DFT results

Compound; Space group; Functional; Result
CrGeON; P4/mmm; HSE06; calculated bandgap 0.00 eV
C₈H₉ClO₂; Pnma; r2SCAN+rVV10; "3p orbital population per Cl atom (occupied states) 5.1; barycentre of the filled part of the Cl 3p band referenced to the valence band edge Ev -3.68 eV"